* B1 SrO with 4 substitutional Be on the Sr sublattice per 16-formula-unit supercell, one quasi-random cell, stress-free, space group P1, pseudocubic axes a ≤ b ≤ c: DFT (PBEsol) (remark: the same calculation in PBEsol on the r2SCAN+rVV10 structure missed its lab check) high-frequency dielectric constant along a 3.49, electronic dielectric constant ε$_∞$ along b 3.55, ε$_∞$ (E ∥ c) 3.48
* perovskite BaZrO$_3$ with 1 Zn_Zr and 2 Nb_Zr substitutions in 8 formula units, lowest arrangement found, stress-free, space group P4/m, pseudocubic axes a ≤ b ≤ c: DFT (PBEsol) (remark: the same calculation in PBEsol on the r2SCAN+rVV10 structure missed its lab check) high-frequency dielectric constant along a 5.12, electronic dielectric constant ε$_∞$ along b 5.08, ε$_∞$ (E ∥ c) 5.08
* anatase cell of 12 TiO$_2$ units with 2 Mg and 4 Sb occupying Ti positions, lowest arrangement found, stress-free, space group P-1, the ideal anatase cell's axes a ≤ b: PBEsol on r2SCAN+rVV10 geometries (remark: this method missed its lab check) high-frequency dielectric constant along a 4.86, electronic dielectric constant ε$_∞$ along b 4.94, ε$_∞$ (E ∥ c) 4.85
* a (001) superlattice of perovskite BaTiO3 and BaZrO3, 2 and 2 cation planes in turn, stress-free, space group Pnc2, pseudocubic axes a ≤ b: PBEsol on r2SCAN+rVV10 geometries (remark: this method missed its lab check) high-frequency dielectric constant along a 5.10, electronic dielectric constant ε$_∞$ along b 5.10, ε$_∞$ (E ∥ c) 5.37
* LaLuO$_3$ crystallized in a perovskite lattice, (111) film at 0% biaxial strain, space group Pnma, pseudocubic axes a ≤ b ≤ c: DFT-LDA (remark: the same calculation in PBEsol on the r2SCAN+rVV10 structure missed its lab check) high-frequency dielectric constant along a 4.74, electronic dielectric constant ε$_∞$ along b 4.74, ε$_∞$ (E ∥ c) 4.53
* anatase cell of 16 TiO$_2$ units with 1 Bi and 1 Ta occupying Ti positions, lowest arrangement found, stress-free, space group P1, the ideal anatase cell's axes a ≤ b: DFT (PBEsol) (remark: the same calculation in PBEsol on the r2SCAN+rVV10 structure missed its lab check) high-frequency dielectric constant along a 6.58, electronic dielectric constant ε$_∞$ along b 6.68, ε$_∞$ (E ∥ c) 6.07
* rutile TiO$_2$/ZrO$_2$ (101) superlattice, 3 and 1 cation planes in turn, stress-free, space group P21/c, the ideal rutile cell's axes: DFT-LDA (remark: the same calculation in PBEsol on the r2SCAN+rVV10 structure missed its lab check; the rutile cell can't hold a distortion that may lower it) high-frequency dielectric constant along a 6.61, electronic dielectric constant ε$_∞$ along b 6.75, ε$_∞$ (E ∥ c) 7.68
* perovskite BaZrO$_3$ with 1 Mg_Zr and 2 Nb_Zr substitutions in 8 formula units, lowest arrangement found, stress-free, space group P4/m, pseudocubic axes a ≤ b ≤ c: PBEsol on r2SCAN+rVV10 geometries (remark: this method missed its lab check; its symmetry isn't settled) high-frequency dielectric constant along a 5.00, electronic dielectric constant ε$_∞$ along b 5.00, ε$_∞$ (E ∥ c) 5.00
* (111)-oriented BaTiO$_3$/CaTiO$_3$ perovskite superlattice, 1 and 1 cation planes in turn, stress-free, space group R3, pseudocubic axes a ≤ b ≤ c: DFT (PBEsol) (remark: the same calculation in PBEsol on the r2SCAN+rVV10 structure missed its lab check) high-frequency dielectric constant along a 5.87, electronic dielectric constant ε$_∞$ along b 5.87, ε$_∞$ (E ∥ c) 5.87
* perovskite-type CaTiO$_3$ in which lead replaces 1 of the calcium atoms in 8 formula units, stress-free, space group Pm, pseudocubic axes a ≤ b ≤ c: DFT (PBEsol) (remark: the same calculation in PBEsol on the r2SCAN+rVV10 structure missed its lab check) high-frequency dielectric constant along a 6.52, electronic dielectric constant ε$_∞$ along b 6.42, ε$_∞$ (E ∥ c) 6.40
* perovskite PbTiO3 with 1 Zr for Ti in 8 formula units, stress-free, space group P4mm, pseudocubic axes a ≤ b ≤ c: DFT-LDA (remark: the same calculation in PBEsol on the r2SCAN+rVV10 structure missed its lab check; functionals give different forms of the perovskite cell) high-frequency dielectric constant along a 7.40, electronic dielectric constant ε$_∞$ along b 7.40, ε$_∞$ (E ∥ c) 6.91
* anatase TiO2 with 1 Mg for Ti and 2 Sb for Ti in 16 formula units, lowest arrangement found, stress-free, space group C2, the ideal anatase cell's axes a ≤ b: DFT-LDA (remark: the same calculation in PBEsol on the r2SCAN+rVV10 structure missed its lab check) high-frequency dielectric constant along a 6.03, electronic dielectric constant ε$_∞$ along b 6.03, ε$_∞$ (E ∥ c) 5.72
* layered perovskite Sr$_4$Ti$_3$O$_{10}$ (Ruddlesden-Popper type) with Pb occupying 1 of the Sr sites in every 2 formula units, stress-free, space group P1, the ideal Ruddlesden-Popper cell's axes a ≤ b: DFT (PBEsol) (remark: the same calculation in PBEsol on the r2SCAN+rVV10 structure missed its lab check) high-frequency dielectric constant along a 6.10, electronic dielectric constant ε$_∞$ along b 6.02, ε$_∞$ (E ∥ c) 5.86
* anatase TiO2 with 1 Lu for Ti and 1 Ta for Ti in 16 formula units, lowest arrangement found, stress-free, space group Pm, the ideal anatase cell's axes a ≤ b: DFT (PBEsol) (remark: the same calculation in PBEsol on the r2SCAN+rVV10 structure missed its lab check) high-frequency dielectric constant along a 6.48, electronic dielectric constant ε$_∞$ along b 6.47, ε$_∞$ (E ∥ c) 5.90
* rock-salt BaO with 2 Ca for Ba in 16 formula units, one quasi-random cell, stress-free, space group Fmm2, pseudocubic axes a ≤ b ≤ c: DFT-LDA (remark: the same calculation in PBEsol on the r2SCAN+rVV10 structure missed its lab check) high-frequency dielectric constant along a 4.33, electronic dielectric constant ε$_∞$ along b 4.33, ε$_∞$ (E ∥ c) 4.28
* BaTiO$_3$ perovskite (2 Na_Ba + 1 O vacancy per 8 f.u.), lowest arrangement found, stress-free, space group Pm, pseudocubic axes a ≤ b ≤ c: PBEsol on r2SCAN+rVV10 geometries (remark: this method missed its lab check) high-frequency dielectric constant along a 6.08, electronic dielectric constant ε$_∞$ along b 5.56, ε$_∞$ (E ∥ c) 5.42
* perovskite-type SrTiO$_3$ in which barium replaces 4 of the strontium atoms in 8 formula units, one quasi-random cell, (110) film at 0% biaxial strain, space group Cc, pseudocubic axes a ≤ b: DFT-LDA (remark: the same calculation in PBEsol on the r2SCAN+rVV10 structure missed its lab check; for one orientation of the dopants) high-frequency dielectric constant along a 6.33, electronic dielectric constant ε$_∞$ along b 6.33, ε$_∞$ (E ∥ c) 6.32
* perovskite BaZrO$_3$ with 1 La_Ba and 1 Na_Ba substitutions in 8 formula units, lowest arrangement found, stress-free, space group P-4m2, pseudocubic axes a ≤ b ≤ c: PBEsol on r2SCAN+rVV10 geometries (remark: this method missed its lab check) high-frequency dielectric constant along a 4.93, electronic dielectric constant ε$_∞$ along b 4.93, ε$_∞$ (E ∥ c) 4.91
* anatase cell of 16 TiO$_2$ units with 1 Y and 1 V occupying Ti positions, lowest arrangement found, stress-free, space group P1, the ideal anatase cell's axes a ≤ b: DFT-LDA (remark: the same calculation in PBEsol on the r2SCAN+rVV10 structure missed its lab check) high-frequency dielectric constant along a 6.50, electronic dielectric constant ε$_∞$ along b 6.70, ε$_∞$ (E ∥ c) 6.11
* GdScO$_3$ crystallized in a perovskite lattice, (111) film at -2% biaxial strain, space group P21/c, pseudocubic axes a ≤ b ≤ c: DFT-LDA (remark: the same calculation in PBEsol on the r2SCAN+rVV10 structure missed its lab check) high-frequency dielectric constant along a 4.69, electronic dielectric constant ε$_∞$ along b 4.98, ε$_∞$ (E ∥ c) 4.98
* BaTiO$_3$ perovskite (1 W_Ti + 1 Ba vacancy per 8 f.u.), lowest arrangement found, stress-free, space group R3m, pseudocubic axes a ≤ b ≤ c: DFT-LDA (remark: the same calculation in PBEsol on the r2SCAN+rVV10 structure missed its lab check) high-frequency dielectric constant along a 6.25, electronic dielectric constant ε$_∞$ along b 6.25, ε$_∞$ (E ∥ c) 6.25
* NaTaO$_3$ crystallized in a perovskite lattice, (111) film at -2% biaxial strain, space group P21/c, pseudocubic axes a ≤ b ≤ c: DFT-LDA (remark: the same calculation in PBEsol on the r2SCAN+rVV10 structure missed its lab check) high-frequency dielectric constant along a 5.30, electronic dielectric constant ε$_∞$ along b 5.29, ε$_∞$ (E ∥ c) 5.29